Simulation summary

Task: estimate the r²SCAN+rVV10 result for a Ti atom (bonded to 4 N) of intact adsorbed Ti(NMe2)4 on clean W(110) (adsorbed at a surface density of 0.88 × 10¹⁴ per cm²) (remark: at best metastable, as a reacted form is lower).
Answer: smallest bonded Ti–N distance 1.96 Å, max. Ti-N bond distance 2.12 Å and height along the surface normal, measured from the adsorbate-free slab's topmost heavy atom 2.6 Å